Computed values

| Formula | System | Theory | Remark | Result |
|---|---|---|---|---|
| m-HfO₂ | F_{O}–Zr_{Hf} center, charge state +1, at the O site coordinated by 3 Hf at 2.04–2.14 Å | r²SCAN | such values missed their lab check, which had only other elements; the frozen core may make Hf's shifts 10 to 20% too large | initial-state Hf 4f core-level binding energy shift relative to the pristine crystal for an atom 2.7 Å from the defect center 0.41 eV; initial-state Hf 4f core-level binding energy shift relative to the pristine crystal for an atom 2.8 Å from the defect center 0.51 eV |
| zircon-type HfSiO₄ | F_{O}–v_{Si} center, charge state -3 | r²SCAN | such values missed their lab check, which had only other elements; the frozen core may make Hf's shifts 10 to 20% too large | initial-state Hf 4f core-level binding energy shift relative to the pristine crystal for an atom 2.4 Å from the defect center -1.25 eV; initial-state Hf 4f core-level binding energy shift relative to the pristine crystal for an atom 2.8 Å from the defect center -0.74 eV; initial-state Hf 4f core-level binding energy shift relative to the pristine crystal for an atom 3.2 Å from the defect center -1.86 eV; Hf 4f BE(defective) − BE(pristine), initial state only, 2-atom mean for the lower-valued of 2 kinds of site at 3.9 Å from the defect centre -1.62 eV; Hf 4f BE shift vs. defect-free bulk in the initial-state approximation (single atom 3.9 Å from the defect centre, higher-valued of 2 environments at this distance) -1.43 eV |